Calculated properties

crystal	space group	case	functional	remark	result
a-InGaO (In:Ga = 1:2)	-	O atom (bonded to 2 In and 1 Ga; 3.13 Å from the defect) at an O vacancy (charge +2; the missing O was bonded to 1 In and 2 Ga; nearest metals Ga at 1.8 Å, In at 2.1 Å, Ga at 2.6 Å, Ga at 3.2 Å and In at 3.3 Å)	HSE06 on r2SCAN geometries	such values missed their lab check; a learned potential made the glass; includes a lasting rearrangement of the glass	C_Q (e²qQ/h) of ¹⁷O 5.43 MHz
O-precovered Pt(111) (quarter monolayer, fcc hollows, 2×2)	-	etch step HCl(g) → Cl (on 1 Pt) + H (on 1 O) (HCl splitting its H-Cl bond, starting over Pt and O), simulation cell with a 1.07 nm² cross-section parallel to the surface	rev-vdW-DF2//r2SCAN+rVV10	not checked against measurements; its electronic state is in doubt	adsorption energy before reaction (negative if bound) -0.35 eV; reaction energy from the separated reactants to the product -0.87 eV
near-interface Si dangling bond (back bonds: 2 Si, 1 O) in HfO2 on Si(001)	-	0.4 Å into the Si from interface 1, the upper (001) face of Si against HfO2, total charge -1, reaction: Si-H + H in a bond of the channel → bare Si + H2	r2SCAN	one path at one site in one model; the bonds that change differ from those named; the same calculation in HSE06 missed its lab check	forward reaction barrier 1.14 eV; back-reaction barrier, E_b,rev 0.59 eV; reaction energy (negative = exothermic) 0.56 eV
single copper adatom at the B-type step edge, with its triangular microfacet, on silver (111)	-	-	transition-state theory on RPBE with r2SCAN+rVV10's prefactor	the same calculation in r2SCAN+rVV10 missed its lab check on barriers; the prefactor is assumed, and may be tenfold off; only a scale, as the barrier is under 3 kT	per-path rate constant for interlayer exchange down the step at 250 °C 1.3e+11 s⁻¹; per-path rate constant for interlayer exchange down the step at 400 °C 2.5e+11 s⁻¹
F⁻ attack on a GaF2(H2O)-OGa(OH)2(H2O) cluster representing Ga2O3 with Ga–O bond rupture in aqueous medium	-	3 extra explicit H2O, [etchant] = 1 M, incoming ligand coordinates to the metal first	PBE0-D3(BJ)/SMD//B3LYP-D4	this method missed its lab check; the metal has fewer neighbors than in many solids, so may react far more easily than its film; the metal may hold too few waters; ωB97M-V's barriers on metals are below measured ones; forms with a further bridge, which can be much lower, were left out	effective activation Gibbs energy at 25 °C (maximum rise above the lowest preceding minimum, reactants included) 28.0 kJ/mol; log10 k (Eyring, per bond, k in s⁻¹, 25 °C, 1 M etchant) 7.9
loss of one H atom from adsorbed Hf(NH3)Br3 to the Hf/N-terminated HfN(100) surface, leaving Hf(NH2)Br3* and H*	-	-	rev-vdW-DF2	this method missed its lab check; the barrier may be too low, as DFT didn't follow the whole path	activation barrier relative to the adsorbed reactant 0.30 eV
freestanding (110)-oriented rutile TiO2 (P42/mnm) film 6 cation layers thick	-	bare 2×1 supercell of 38 Å² with 2 Gd substituting for Ti and 1 O vacancy, dopants in cation layer 2 from the surface	one-shot HSE06 on r2SCAN+rVV10 orbitals and geometries	not checked against measurements; the k-mesh can miss a band edge; 4f levels left out	dopant-side surface ionization potential 8.66 eV; VBM depth below the far-side vacuum level 8.38 eV
interstitial fluorine just below the aluminum-terminated (100) surface of NiAl	-	7 F* per cell, areal density 10.6 nm⁻², weakest-binding one moved to its minimum-energy site in the first 2.15 Å under the surface, other F* staying adsorbed	rev-vdW-DF2	-	F vibrational frequency (lowest of three modes, frozen lattice) 172 cm-1; median of the three fluorine vibration frequencies in the rigid-lattice approximation 183 cm-1; highest of the three vibrational frequencies of F (host atoms fixed) 577 cm-1
monoclinic HfO2	P21/c	Nb on Hf's site next to interstitial H, net spin 1 μB at charge -1 and 2 μB at charge -2, in a metastable form at charge -1	HSE06 + one-dimensional multiphonon theory	the pair isn't bound at some charges; such values missed their lab check badly, and real capture can be far faster	direct MPE electron capture cross section at 300 K (initial charge -1) 5.1e-17 cm²; direct MPE electron capture cross section at 150 K (initial charge -1) 1.4e-17 cm²; direct MPE electron capture cross section at 450 K (initial charge -1) 8.2e-17 cm²; electron capture coefficient C_n at 300 K by direct multiphonon capture, initial charge state -1 4.7e-10 cm³/s; E_a of the electron capture cross section around 300 K, defect initially in charge state -1 0.04 eV
the reaction Ru(chd)(CO)3* → Ru(cyclo[CH2CHCHCHCHCH])(CO)3* + H* on Ru(10-11)	-	chd: 1,3-cyclohexadiene	RPBE//rev-vdW-DF2	this method puts whole depositions too far uphill; an adsorbate's ring lies on the surface, and has nearly left its metal	reaction energy with each species adsorbed separately -0.74 eV
Mo(110) (clean)	-	band of the rock of CH3 bonded to C (mixed with the C-C stretch of CH3 bonded to C; the highest in wavenumber of 8 such; 2 modes per cell) at the reacting site after the step SiH3(NiPr2) → SiH3* + NiPr2*, cell covering 1.1 square nanometres	rev-vdW-DF2	not checked against measurements; the product may have lower forms	integrated IR absorption intensity per cell, polarised along the surface normal 5.8 km/mol
fluorinated hexagonal wurtzite (P6_3mc) ZnO(10-10) with 11.9 F/nm²	-	ligand transfer F* + TiBr4 → Br* + TiFBr3, which hands Br to a top Zn atom (originally bonded to 4 F and 1 O), simulation cell with a 1.34 nm² cross-section parallel to the surface	r2SCAN+rVV10	the surface is metastable, as it has a lower form	ΔZPE‡ (separated reactants → TS) 0.01 eV; ZPVE correction to ΔE_rxn (separated products relative to separated reactants) 0.00 eV
layered hexagonal AlN co-doped with 12.5 cat% Sr and 12.5 cat% Ge, held flat	-	relaxed lattice parameters and positions (zero stress), one Al36Sr6Ge6N48 SQS, no configurational averaging	r2SCAN	not checked against measurements	a-axis lattice parameter 3.416 Å; unit-cell parameter c 4.369 Å
amorphous In-Ga-Zn oxide (In:Ga:Zn = 2:1:3)	-	O atom (bonded to 2 In and 2 Zn; 3.07 Å from the defect) at an O vacancy (charge 0; the missing O was bonded to 1 Ga and 3 Zn; nearest metals Ga at 1.6 Å, Zn at 1.7 Å, Zn at 1.9 Å, Zn at 2.4 Å and Zn at 3.4 Å)	HSE06 on r2SCAN geometries	such values missed their lab check; a learned potential made the glass	C_Q (e²qQ/h) of ¹⁷O 2.63 MHz
initially bare amorphous InGaZnO4, then with 1.7 HCl per nm² added	-	recoil ejection of Cl from the surface, 5.158 eV Cl recoil perpendicular to and away from the surface, site 0.61 Å below the outermost atom, 1 Cl–Ga surface bond, cell area 1.16 nm², 0 K, one run	r2SCAN molecular dynamics	a learned potential made the glass	potential energy change ΔV at 115.3 fs along the trajectory 4.06 eV
amorphous oxide with a metal composition of In:Ga:Zn = 3:2:1	-	O atom (bonded to 3 Ga; 2.89 Å from the defect) at an O vacancy holding one H (charge -1; as H on metal; the missing O was bonded to 2 In and 1 Ga; nearest metals In at 1.9 Å, In at 2.1 Å, Ga at 2.4 Å, Ga at 3.3 Å and Ga at 3.4 Å)	LAK on r2SCAN geometries	such values missed their lab check; a learned potential made the glass; it may ionize in a larger cell; metals trap two of the electrons, and in HSE06 such forms are almost never as stable as charge +1	C_Q (e²qQ/h) of ¹⁷O 4.84 MHz
CoCp2 adsorbed on Si(111), with one CH3 on each top Si atom	-	coverage 0.87 per nm², intact	r2SCAN+rVV10	-	shortest nonbonded H···H distance between adsorbate and surface 2.32 Å; largest adsorption-induced change in Co-C bond length 0.020 Å; largest C-C bond length change, adsorbed minus free molecule -0.010 Å
amorphous In-Zn oxide (In:Zn = 1:2)	-	Zn atom (neighbours O at 1.94, 1.99, 2.01 and 2.41 Å; H at 1.63 Å; nearest metal In at 2.95 Å; 1.63 Å from the defect) at an O vacancy with one H 2.6 Å away (charge -1; as H on metal; the missing O was bonded to 2 In and 1 Zn; the metals nearest to the vacant site are Zn at 1.7 Å, In at 1.7 Å, In at 1.9 Å, In at 3.2 Å and Zn at 3.7 Å)	HSE06 on r2SCAN geometries	such values missed their lab check; a learned potential made the glass; metals trap two of the electrons, and in HSE06 such forms are almost never as stable as charge +1	⁶⁷Zn NQCC (C_Q) -8.9 MHz; asymmetry parameter of the nuclear quadrupole interaction 0.72
amorphous oxide with a metal composition of In:Ga:Zn = 1:1:4	-	O atom (bonded to 1 In, 2 Ga and 1 Zn; to 1 In and 2 Ga without the defect; 2.63 Å from the defect) at interstitial H (charge +1; as a hydroxyl; nearest metals Zn at 2.4 Å, Ga at 2.4 Å, Zn at 2.6 Å, In at 2.7 Å and Ga at 2.8 Å)	HSE06 on r2SCAN geometries	such values missed their lab check; a learned potential made the glass; includes a lasting rearrangement of the glass	C_Q (e²qQ/h) of ¹⁷O 4.20 MHz
a-InZnO (In:Zn = 1:1)	-	O atom (bonded to 2 In and 2 Zn at 1.96 to 2.22 Å), quenched, defect-free, sample ID 6	HSE06 on r2SCAN geometries	such values missed their lab check; a learned potential made the glass; the sign means little, as η is near 1	C_Q (e²qQ/h) of ¹⁷O 2.09 MHz
a-GaZnO (Ga:Zn = 2:1)	-	O atom (neighbours Ga at 1.86 Å (which has 4 O), Ga at 1.90 Å (3 O), Ga at 1.92 Å (4 O); 2.38 Å from the defect) at an O vacancy holding one H (charge +1; as H on metal; the missing O was bonded to 2 Ga and 2 Zn; nearest metals Ga at 1.7 Å, Ga at 2.2 Å, Zn at 2.5 Å, Zn at 2.5 Å and Zn at 2.9 Å)	HSE06 on r2SCAN geometries	such values missed their lab check; a learned potential made the glass	C_Q (e²qQ/h) of ¹⁷O 6.31 MHz; asymmetry parameter of the nuclear quadrupole interaction 0.59
bixbyite yttria	-	Si_Y-V_Y associate, charge-state-specific ground-state geometry	HSE06	not checked against measurements	lowest principal value of the elastic dipole tensor for q = -2, E_F = E_VBM (positive = expansive) -7.8 eV; second-largest principal value of the elastic dipole tensor P_ij at q = -2 with the Fermi level at the valence band edge (positive sign for expansion) -0.5 eV; largest elastic dipole eigenvalue at charge -2, Fermi energy at the valence-band maximum (positive if the lattice expands) 1.3 eV
low quartz (silicon dioxide)	-	Zr_Si-V_Si associate, spin state with total moment 0 μB for defect charge 0 and 1 μB for defect charge -1	r2SCAN	a lower electronic state was found; such values missed their lab check	Franck–Condon relaxation energy in charge state 0 after a vertical transition from charge state -1 1.59 eV; Franck–Condon relaxation energy in charge state -1 after a vertical transition from charge state 0 4.33 eV
rutile titania	P42/mnm	point defect Re_Ti, μ_tot(q = +2) = 1 μB, μ_tot(q = +1) = 2 μB, q = +1 in a metastable atomic configuration	HISS + one-dimensional multiphonon theory with HSE06 coupling	depends on the cell's size; other routes probably dominate; depends on where the coupling is taken; such values missed their lab check badly, and real capture can be far faster	direct MPE electron capture cross section at 300 K (initial charge +2) 1.1e-19 cm²